Simulation summary

LaYInGa (space group F-43m), (110) surface, 5.3 Å film
functional: GGA-PBEsol
surface energy: 1.0 J/m²

CuSc₂Y (space group Cmcm, no. 63), V_Sc⁰, 32-atom supercell, elemental reference states
functional: vdW-DF2
remark: doubtful: it includes the strain energy of another functional's geometry
E_form: 1.4 eV

AlCuHg₂SeTe₃ (space group Pc, no. 7)
functional: PET-OMat-S (machine-learned potential)
cell volume per atom: 31 Å³/atom

(110) Mg₄Sr surface (space group I4/m, no. 87), 5.1 Å thick
functional: r²SCAN+SOC
vacuum work function: 3.7 eV

La2Sc4As2S (space group Cm)
functional: r²SCAN+rVV10
average DOS within approximately ±0.4 eV of the Fermi level: 0.893 states/eV per atom
energy relative to the composition-weighted average of Sc₆As₂S and La₆As₂S in their C2/m forms: 86.92 meV/atom

(001) BaGa₂Ni surface (space group Cmcm, no. 63), 7.1 Å thick
functional: r²SCAN+rVV10
average DOS within approximately ±0.2 eV of the Fermi level: 0.564 states/eV per atom

VGeSb (space group P4/nmm), (100) surface, 3.6 Å film
functional: LDA
remark: doubtful: it includes the strain energy of another functional's geometry
surface energy: 1.4 J/m²

Pd₅Sc₄Y (space group P4/mmm, no. 123), Cu_Pd (site 2 of 3), 1 out of 20
functional: GGA-PBEsol
average DOS within approximately ±0.4 eV of the Fermi level: 0.689 states/eV per atom